First-principles data

[PBEsol] Si: the Si(001) surface with 1 Ge, 1 O, 1 Si and 3 H added, structure 0f98ff: energy from the start = -0.39 eV